{"compound": "Sc8GeSe4S3", "space_group": "R-3m", "method": "r2SCAN", "G-modulus [GPa]": 56.4, "Young's modulus E [GPa]": 140, "Poisson's coefficient ν": 0.24, "ρ [g/cm^3]": 4.50, "bulk modulus [GPa]": 91.4, "universal anisotropy index (5G_V/GR + KV/KR − 6)": 0.76}
{"compound": "TaCr3Ag2S8", "space_group": "R-3m", "method": "r2SCAN", "G-modulus [GPa]": 28.3, "Young's modulus E [GPa]": 76.4, "Poisson's coefficient ν": 0.35, "ρ [g/cm^3]": 4.97, "bulk modulus [GPa]": 86.0, "universal anisotropy index (5G_V/GR + KV/KR − 6)": 0.42}